Simulation summary

[DFT-LDA] Ag1 Au2 In2 Ni1 in C2, +3% biaxial strain in the (010) plane: electronic DOS in a window of about ±0.2 eV centered on the Fermi energy = 0.434 states/eV per atom